Formula & Space group & Case & Method & Remark & Result \\
\hline
Ru & P63/mmc & Si-C pair (Si on Ru's site and interstitial C), 96-site supercell & DFT (r2SCAN) & not checked against measurements; the interaction reaches far, so further shells and periodic images may matter & binding energy (of the most stable configuration found, positive if they attract) 0.133 eV \\
one Zr adatom on free-standing monolayer 1T-PtSe$_2$ with one Pt vacancy & - & - & HSE06+rVV10 on r2SCAN+rVV10 geometries & the same calculation in r2SCAN+rVV10 missed its lab check; may not be converged; the atom pulls one of the sheet's from its place; a much deeper state that heals the lattice may be missing & binding energy (at its deepest site, against the free atom, positive if bound) 12.82 eV; energy relative to an adatom on the pristine sheet (at its deepest site) -9.24 eV \\
iridium & No. 225 & chlorine-oxygen complex with each atom occupying its own iridium vacancy in an off-centre position, 108-atom supercell, d(Cl–O) = 2.69 Å, site separation 2.72 Å, no common host neighbours, Cl coordinated by 4 Ir, O by 3 Ir & PBEsol on rescaled r2SCAN geometries & the same calculation in r2SCAN missed its lab check on indium's pairs in Cu and Ag; may include binding to the vacancies beside the guests; the interaction reaches far, so further shells and periodic images may matter & binding energy (positive if they attract) 1.740 eV \\
Al & Fm-3m & Mo-H pair (Mo on Al's site and interstitial H), 108-site supercell, 1.77 Å apart, sharing 3 host neighbours, H beside 3 Al & RPBE on rescaled r2SCAN geometries & not checked against measurements & binding energy (positive if they attract) 0.081 eV \\
single Pb atom on freestanding 1H-phase MoS$_2$ monolayer with both S atoms removed from each of two neighbouring columns & - & - & rev-vdW-DF2 on r2SCAN+rVV10 geometries & the same calculation in r2SCAN+rVV10 missed its lab check & binding energy (at its deepest site, against the free atom, positive if bound) 3.47 eV; energy relative to the free atom (at the transition state for passing through) 0.01 eV; energy relative to an adatom on the pristine sheet (at its deepest site) -2.31 eV; energy relative to an adatom on the pristine sheet (at the transition state for passing through) 1.17 eV \\
RuAl & Pm-3m & Ti-Ti pair (Ti on Al's site), CsCl type structure, 108-site supercell, 5.20 Å apart, on lattice sites 5.17 Å apart, sharing 1 host neighbour & DFT (r2SCAN) & not checked against measurements & binding energy (positive if they attract) -0.038 eV \\
single Ca atom on S-deficient freestanding monolayer 1T-HfS$_2$, with a closest pair of S atoms removed from the top and bottom surfaces & - & - & HSE06+rVV10 on r2SCAN+rVV10 geometries & the same calculation in r2SCAN+rVV10 missed its lab check & binding energy (at its deepest site, against the free atom, positive if bound) 3.11 eV; energy relative to the free atom (at the transition state for passing through) -0.87 eV; energy relative to an adatom on the pristine sheet (at its deepest site) 0.13 eV; energy relative to an adatom on the pristine sheet (at the transition state for passing through) 2.37 eV \\
nickel monosilicide & No. 62 & H-O pair, with H interstitial and O substituting off-center for Ni,, MnP-structured host, 96-site supercell, separation 2.02 Å, disjoint first-neighbour shells, local environment of H: 1 Ni, 2 Si and of O: 3 Si & PBEsol on rescaled r2SCAN geometries & not checked against measurements; may include binding to the vacancy beside O & binding energy (positive if they attract) 0.369 eV \\
molybdenum & No. 229 & substitutional-interstitial Cu-H pair (Cu on the Mo site), 108-site supercell, pair separation 2.79 Å, 2 common host neighbors, H coordinated by 4 Mo & RPBE on rescaled r2SCAN geometries & not checked against measurements & binding energy (positive if they attract) 0.144 eV \\
single Sr atom on freestanding 1H-phase MoS$_2$ monolayer with both S atoms removed from each of two neighbouring columns & - & - & r2SCAN+rVV10 & this method missed its lab check; a lower state that displaces an atom of the sheet isn't counted & binding energy (at its deepest site, against the free atom, positive if bound) 4.63 eV; energy relative to bulk Sr (at its deepest site) -2.65 eV; energy relative to an adatom on the pristine sheet (at its deepest site) -2.87 eV \\
copper & No. 225 & substitutional-interstitial Ni-B pair (Ni on the Cu site), 108-site supercell, pair separation 4.03 Å, 1 common host neighbor, B coordinated by 6 Cu & DFT (r2SCAN) & not checked against measurements; the lone B has another site of nearly the same energy; may not be converged with the k-mesh & binding energy (positive if they attract) -0.001 eV \\
single Mg atom on freestanding 1H-phase WSe$_2$ monolayer with both Se atoms removed from each of two neighbouring columns & - & - & rev-vdW-DF2 on r2SCAN+rVV10 geometries & the same calculation in r2SCAN+rVV10 missed its lab check & binding energy (at its deepest site, against the free atom, positive if bound) 1.62 eV; energy relative to the free atom (at the transition state for passing through) 0.12 eV; energy relative to an adatom on the pristine sheet (at its deepest site) -1.36 eV; energy relative to an adatom on the pristine sheet (at the transition state for passing through) 0.37 eV \\
one Nb atom on free-standing monolayer 1T-SnS2 with one S vacancy in the upper face & - & - & r2SCAN+rVV10 & this method missed its lab check & binding energy (at its deepest site, against the free atom, positive if bound) 8.15 eV; energy relative to bulk Nb (at its deepest site) -1.39 eV; energy relative to an adatom on the pristine sheet (at its deepest site) -2.72 eV \\
single Pb atom on suspended h-BN monolayer with a tetravacancy centred on one N whose 6 edge atoms are each terminated by one H & - & - & HSE06+rVV10 on r2SCAN+rVV10 geometries & the same calculation in r2SCAN+rVV10 missed its lab check & binding energy (at its deepest site, against the free atom, positive if bound) 0.62 eV; energy relative to the free atom (at the transition state for passing through) 1.31 eV; energy relative to an adatom on the pristine sheet (at its deepest site) -0.12 eV; energy relative to an adatom on the pristine sheet (at the transition state for passing through) 1.82 eV \\
one Zr atom on a free-standing 1H-MoSe$_2$ sheet with a MoSe3 vacancy complex cut from the top side, three Se neighbours of the missing Mo being absent & - & - & RPBE on r2SCAN+rVV10 geometries & the same calculation in r2SCAN+rVV10 missed its lab check & binding energy (at its deepest site, against the free atom, positive if bound) 7.42 eV; energy relative to the free atom (at the transition state for passing through) -6.05 eV; energy relative to an adatom on the pristine sheet (at its deepest site) -5.54 eV; energy relative to an adatom on the pristine sheet (at the transition state for passing through) -4.16 eV \\
one Sc atom on free-standing single-layer h-BN with an SW (55-77) defect & - & - & RPBE on r2SCAN+rVV10 geometries & the same calculation in r2SCAN+rVV10 missed its lab check & binding energy (at its deepest site, against the free atom, positive if bound) 4.01 eV; energy relative to an adatom on the pristine sheet (at its deepest site) -4.08 eV \\
Rh & Fm-3m & H-O pair (interstitial H and interstitial O), 108-site supercell, 2.20 Å apart, sharing no host neighbours, H beside 3 Rh, O beside 4 Rh & DFT (r2SCAN) & not checked against measurements & binding energy (positive if they attract) -0.087 eV \\
one Br guest atom on a free-standing graphene sheet with a one-ring, six-atom pore whose 6 pore-edge carbons each hold one H & - & - & r2SCAN+rVV10 & barely checked against measurements & binding energy (at its deepest site, against the free atom, positive if bound) 1.35 eV; energy relative to ½ Br2 (at its deepest site) -0.20 eV; energy relative to an adatom on the pristine sheet (at its deepest site) -0.61 eV \\
single Re atom on freestanding 1H-phase MoSe$_2$ monolayer with both Se atoms removed from each of two neighbouring columns & - & - & RPBE on r2SCAN+rVV10 geometries & the same calculation in r2SCAN+rVV10 missed its lab check & binding energy (at its deepest site, against the free atom, positive if bound) 5.10 eV; energy relative to an adatom on the pristine sheet (at its deepest site) -4.52 eV \\
one S atom on free-standing h-BN monolayer with a four-atom pore (one N plus its three neighbours removed) lined by 6 substitutional O & - & - & r2SCAN+rVV10 & barely checked against measurements & binding energy (at its deepest site, against the free atom, positive if bound) 0.24 eV; energy relative to an adatom on the pristine sheet (at its deepest site) 0.50 eV \\
one Si atom on free-standing graphene with a six-atom hole (one ring) whose 6 rim atoms each carry one F & - & - & r2SCAN+rVV10 & barely checked against measurements; a lower state that displaces an atom of the sheet isn't counted & binding energy (at its deepest site, against the free atom, positive if bound) 1.41 eV; energy relative to an adatom on the pristine sheet (at its deepest site) -0.84 eV \\
cobalt & No. 225 & substitutional-interstitial Mn-C pair (Mn on the Co site), 108-site supercell, 3.96 Å separation, 1 shared host neighbour, C coordinated by 6 Co, antiparallel moments & DFT (r2SCAN) & not checked against measurements; r2SCAN overstates cobalt's moment & binding energy (positive if they attract) -0.010 eV \\
one Sc atom on a free-standing GaSe monolayer missing one Se atom from its upper face & - & - & RPBE on r2SCAN+rVV10 geometries & the same calculation in r2SCAN+rVV10 missed its lab check; a lower state that displaces an atom of the sheet isn't counted & binding energy (at its deepest site, against the free atom, positive if bound) 3.13 eV; energy relative to an adatom on the pristine sheet (at its deepest site) -1.12 eV \\
one Nb atom on a free-standing InSe monolayer missing one Se atom from its upper face & - & - & RPBE on r2SCAN+rVV10 geometries & the same calculation in r2SCAN+rVV10 missed its lab check & binding energy (at its deepest site, against the free atom, positive if bound) 3.57 eV; energy relative to an adatom on the pristine sheet (at its deepest site) -1.12 eV \\